A magnesium substitutional on silicon (Mg$_{Si}$) in 4H-SiC [P6$_3$mc] (4H, Q = -1, close to C_3v symmetry) was studied in r2SCAN, where its mean Mg–C distance over 3 neighbors of the defect Mg atom in a 96-site cell with one k-point equals 2.071 Å and its total magnetic moment (spin contribution) equals 1 μB.